Formula & System & Functional & Remark & Initial-state O 1s binding-energy shift (relative to its element's mean in the defect-free film) [eV] & Initial-state O 1s binding-energy shift (relative to the same atom without the defect) [eV] \\
\hline
amorphous InGaZnO4 of low density (5.24 g/cm³) & O atom (bonded to 3 In; 3.18 Å from the defect) at interstitial H (charge -1; as a hydroxyl; nearest metals In at 2.6 Å, In at 2.6 Å, Ga at 2.7 Å, Ga at 2.8 Å and In at 2.8 Å) & DFT (r2SCAN) & not checked against measurements; a learned potential made the glass; metals trap two of the electrons, and in HSE06 such forms are almost never as stable as charge +1; without the cell's charged background, about 0.2 eV higher per unit of positive charge; with the core hole its sign may differ & 0.04 & -0.09 \\